Calculated properties

Calculations on RbNdO$_2$(10-14) deposited on TiO$_2$(110) [P4$_2$/mnm] with r²SCAN+rVV10 yield a work of separation (WoS) of 1.21 J m-2, a closest atomic contact across the interface of 1.75 Å and an interface dipole (ID) of -2.92 eV. Calculations on Tm/InAlAs$_2$(110) with r²SCAN with HSE06 band edges (remark: this method failed a lab check: a barrier's change between two contacts on one III–V crystal; this method failed a lab check: a barrier's change between two nitrides or other such compounds on Si or Ge; 4f levels left out) yield an electron injection barrier of 0.29 eV and a hole injection barrier of 1.07 eV. With r²SCAN+rVV10, we obtain for P63/mmc Be(0001) on Pm-3m SrTiO3(110) (remark: this method failed a lab check: work of separation) a work of separation (WoS) of 1.42 J m-2. With DFT-HSE06, we obtain for GaAs(110) with a ZnGeAs$_2$(110) overlayer (remark: not checked against measurements) a valence band offset ΔE$_v$ (positive if lower in the substrate) of 0.10 eV and a conduction band offset ΔE$_c$ (positive if lower in the substrate) of -0.20 eV. With r²SCAN+rVV10, we obtain for LaMg$_2$(100) deposited on PaAs$_2$(001) a work of separation (WoS) of 1.56 J m-2, a closest atomic contact across the interface of 2.74 Å and a work function of the film minus that of the substrate of -1.65 eV. With r²SCAN with HSE06 band edges, we obtain for HfH$_2$/GaP(110) (remark: this method failed its lab check) an electron injection barrier of 1.08 eV and a hole injection barrier of 1.15 eV. Calculations on the SnO$_2$(110)–Au(001) interface with r²SCAN+rVV10 (remark: this method failed a lab check: a work of adhesion's change between two substrates) yield an interfacial cleavage energy of 1.18 J m-2, an adhesion work (no more than twice the surface energy of the metal) of 1.18 J m-2 and an equilibrium contact angle of 99 degrees. Calculations on tetragonal ZrO$_2$(001) with a Mg$_2$NF(001) overlayer with r²SCAN+rVV10 with HSE06 band edges yield a valence band offset ΔE$_v$ (positive if lower in the substrate) of 3.93 eV and a conduction band offset ΔE$_c$ (positive if lower in the substrate) of 1.91 eV.